{"formula": "MoCo3B2", "sg": "P6/mmm", "xc": "DFT (PBEsol)", "density of states within about 0.2 eV of the Fermi level [states/eV per atom]": 0.752, "shear modulus (Hill average) [GPa]": 174.8, "Young's modulus (Hill average) [GPa]": 441.2, "elastic constant C11 [GPa]": 510.1, "elastic constant C12 [GPa]": 160.9, "elastic constant C13 [GPa]": 239.2}
{"formula": "Co2PdNi2", "sg": "C2/m", "xc": "mTASK", "density of states within about 0.2 eV of the Fermi level [states/eV per atom]": 0.862, "spin polarisation near the Fermi level [%]": -71.60, "largest spin moment on one atom [μB]": 2.094}
{"formula": "Pb3HgSe4", "sg": "P4/mmm", "xc": "HSE06 hybrid DFT", "density of states within about 0.2 eV of the Fermi level [states/eV per atom]": 0.056}
{"formula": "Pt5InGe", "sg": "P4/mmm", "case": "-0.75% biaxial strain in the (001) plane", "xc": "r2SCAN meta-GGA", "density of states within about 0.2 eV of the Fermi level [states/eV per atom]": 0.409, "energy relative to the unstrained cell [meV/atom]": 1.605, "mean in-plane stress, positive in tension [GPa]": -2.215}
{"formula": "Sn2N2Se", "sg": "P6_3/mmc", "xc": "HSE06 hybrid DFT", "density of states within about 0.2 eV of the Fermi level [states/eV per atom]": 0.079}
{"formula": "ordered YTa0.5Nb0.5Pb", "sg": "P-4m2", "xc": "HSE03", "density of states within about 0.2 eV of the Fermi level [states/eV per atom]": 0.814}
{"formula": "Pd5Ag4", "sg": "I4/mmm", "xc": "OFR2", "density of states within about 0.2 eV of the Fermi level [states/eV per atom]": 0.537}
{"formula": "V6CrRu", "sg": "Cmmm", "case": "at 10 GPa", "xc": "BEEF-vdW", "density of states within about 0.2 eV of the Fermi level [states/eV per atom]": 1.027}